Calculated properties

Compound  Symmetry  Method  Free-carrier plasma energy without interband screening [eV]  Minimum unscreened ħω_p over polarizations [eV]  First (lowest) plasmon energy [eV]  Plasmonic quality factor −ε1/ε2 at 633 nm  Total solar absorptance of an opaque surface [%]  Luminous transmittance of a 10 nm thick film [%]
ScAuZn4  P6/mmm  DFT (r2SCAN)  4.98  4.61  11.86  0.43  35  29